Within transition-state theory on rev-vdW-DF2//r2SCAN+rVV10, the etch step (*O)3Si(OH) + H2O(g) + H2O(g) → (*O)2Si(OH)2 + *OH + H2O(g) (H2O breaking the Si-O back bond, with a second H2O as the proton's relay) on amorphous SiO₂ surface with 1.4 free OH/nm² (surface Si with pre-reaction bonds to O of 1.62, 1.64, 1.64 and 1.66 Å, of which the 1.66 Å one breaks, lateral cell area 1.45 nm²) (remark: r2SCAN+rVV10 missed its lab check on barriers; a higher saddle may lie on the way; one patch of a glass that a learned potential made; one site of one small amorphous model; the barrier may be largely the molecule's release from another site; the surface is metastable, as it has a lower form) is found to have a log10 of the rate constant in s⁻¹ for reaction from the adsorbed state at 25 °C of -12.0, a log10 of the rate constant in s⁻¹ for reaction from the adsorbed state at 250 °C of -1.2 and a log10 of the rate constant in s⁻¹ for reaction from the adsorbed state at 600 °C of 4.6.